First-principles data

TiNbSi₄ (titanium niobium silicide) (space group Amm2) by PET-OMat-S (machine-learned potential) -> mean atomic volume 15 Å³/atom
Cu2Sb (space group P4/nmm) by GGA-PBE -> a-axis length 4.031 Å, length of lattice vector c 6.153 Å [measured: a = 3.99, c = 6.09 Å (Cu2Sb type)]
As1 Ga1 In1 Sb1 (space group R3m), tin incorporated on the antimony sublattice, 1 in every 7 substituted by GGA-PBEsol (remark: doubtful: it includes the strain energy of another functional's geometry) -> energy of substitution 0.6 eV
NaLiNb2Br12 (space group Pc) by GGA-PBE -> directional harmonic mean hole mass ⟨1/m_h*⟩⁻¹ 1.935 m₀
Ge1 Pd1 Pt1 Si1 (010) surface (space group Pmc2₁), thickness t = 6.1 Å by r²SCAN -> surface energy σ 1.6 J/m²
InAl₂P₃ (indium aluminum phosphide), (010)-oriented slab, t_film ≈ 12 Å, surface ∥ parent {110}_cubic by HSE06@PBE -> calculated direct band gap 2.474 eV
2H-SnS₂ (space group P3̄m1) by PBE+D3(BJ) -> mean atomic volume 22 Å³/atom
LaAlO₃ (lanthanum aluminum oxide) (space group I4/mcm) by HSE06@PBE -> calculated energy band gap 5.2 eV [measured: LaAlO3 (amorphous): band gap 5.6 eV]
MgGeN2 (space group P3m1) by WC -> calculated ε(lowest unoccupied) − ε(highest occupied) 0.171 eV
HgSb2O6 (space group P-31m), Si substituting for Sb, 1 in 6 by GGA-PBE -> energy of substitution -1.5 eV
VAlO₃ (vanadium aluminum oxide) (space group R3̄), (0001) face, thickness t = 13.6 Å by r²SCAN (remark: doubtful: it includes the strain energy of another functional's geometry) -> surface energy σ 1.9 J/m²
Cd₂HgF₆ (cadmium mercury fluoride) (space group Immm) by GGA-PBEsol -> a-axis length 3.848 Å, lattice parameter b 5.451 Å, length of lattice vector c 11.54 Å, mass density 7.397 g cm⁻³, mean nearest-neighbour distance 2.341 Å, shortest nearest-neighbor distance 2.334 Å